[HSE06] AuCu5Zn2 (space group Pbam), neutral Cu vacancy (site 2 of 3), 32-atom cell: DOS within ~0.4 eV of EF = 0.222 states/eV per atom
[optB86b-vdW] ScCu2Al3 (space group P6/mmm, no. 191): DOS within ~0.4 eV of EF = 0.311 states/eV per atom
[GGA-PBEsol] CdZn2SeTe2 (space group C222), neutral Se vacancy, 24-atom cell: DOS within ~0.4 eV of EF = 0.119 states/eV per atom
[SG4] Au4InSi (space group P-1, no. 2): DOS within ~0.4 eV of EF = 0.329 states/eV per atom
[LDA] Sr2PdNi3Sn4 (space group P-4m2, no. 115): DOS within ~0.4 eV of EF = 0.617 states/eV per atom
[HSE06] Pd25Ge9 (space group P-3), Si substituting for Ge (8-fold site), 1 in 9: DOS within ~0.4 eV of EF = 0.326 states/eV per atom
[PBEsol+D3] L10 AuCu (space group P4/mmm, no. 123), silver atom occupying a gold lattice site, 25% Ag substitution: DOS within ~0.4 eV of EF = 0.280 states/eV per atom
[r²SCAN] Zr7TaC4N4 (space group Pm, no. 6): DOS within ~0.4 eV of EF = 0.293 states/eV per atom
[r²SCAN] LaSmN2 (space group P4/mmm, no. 123) (remark: doubtful: the cells may be in different spin or electronic states, so their differences needn't come from the stated change): DOS within ~0.4 eV of EF = 0.612 states/eV per atom, formation energy referenced to the Fm-3m phases of SmN and LaN = -29.28 meV per atom
[GAM] Y4HfC4N (space group I4/m): DOS within ~0.4 eV of EF = 0.608 states/eV per atom, formation energy referenced to the I4/m phases of Y4HfN5 and Y4HfC5 = 7.706 meV per atom
[HISS] NbW2Mo (space group Fm-3m, no. 225), tantalum atom occupying a niobium lattice site, 25% Ta substitution: DOS within ~0.4 eV of EF = 0.340 states/eV per atom
[r²SCAN] WCr (space group Pm-3m, no. 221): DOS within ~0.4 eV of EF = 0.488 states/eV per atom
[LDA] TaSn2S3Te3 (space group Cm, no. 8): DOS within ~0.4 eV of EF = 0.430 states/eV per atom
[vdW-DF3-opt2] InAu2SbBi2 (space group Cm): DOS within ~0.4 eV of EF = 0.401 states/eV per atom
[r²SCAN] Nb5Te4 (space group I4/m, no. 87): DOS within ~0.4 eV of EF = 0.590 states/eV per atom
[EV93] CuSnSb2 (space group I-42d, no. 122), neutral tin vacancy, 32-atom supercell: DOS within ~0.4 eV of EF = 0.516 states/eV per atom
[PBEsol+D3(BJ)] Cu2PSe4 (space group I-42m), I substituting for Se, 1 in 20: DOS within ~0.4 eV of EF = 0.626 states/eV per atom
[BEEF-vdW] Ni3GeS2Se2 (space group C2, no. 5), copper atom occupying a nickel lattice site (site 2 of 2), substituted fraction x = 1/12: DOS within ~0.4 eV of EF = 0.778 states/eV per atom
[GGA-PBEsol] Co3Ag2Cu3 (space group Cm, no. 8): DOS within ~0.4 eV of EF = 1.059 states/eV per atom, spin polarisation near the Fermi level = -68.26 %, maximum site-projected spin moment = 1.668 μB
[GGA-PBEsol] RhSbO4 (space group I41md, no. 109), neutral antimony vacancy, 24-atom supercell: DOS within ~0.4 eV of EF = 0.523 states/eV per atom
[rev-vdW-DF2] Ga3Al3N5As (space group P3m1, no. 156), neutral interstitial fluorine atom, 48-atom supercell: DOS within ~0.4 eV of EF = 0.076 states/eV per atom
[HSE06] TaWCN (space group P-6m2, no. 187): DOS within ~0.4 eV of EF = 0.116 states/eV per atom
[GGA-PBEsol] CuSbSe (space group P213, no. 198), arsenic atom occupying an antimony lattice site, substituted fraction x = 1/8: DOS within ~0.4 eV of EF = 0.450 states/eV per atom
[rev-vdW-DF2] MoVSe3Te (space group P3m1, no. 156), iron atom occupying a vanadium lattice site, substituted fraction x = 1/4: DOS within ~0.4 eV of EF = 0.306 states/eV per atom, spin polarisation near the Fermi level = -0.68 %, total spin magnetic moment of the cell = 0.617 μB, maximum site-projected spin moment = 0.679 μB